Computed values

Formula & Method & Remark & Gibbs free energy change on adsorption (harmonic) at 200 °C and 10 Pa [eV] & Gibbs free energy change on adsorption (harmonic) at 300 °C and 10 Pa [eV] & Gibbs free energy change on adsorption (harmonic) at 400 °C and 10 Pa [eV] \\
\hline
AlHF2 adsorbed on W(110) & r2SCAN+rVV10//rev-vdW-DF2 & the same calculation in rev-vdW-DF2 missed its lab check on binding energies & -1.65 & -1.40 & -1.15 \\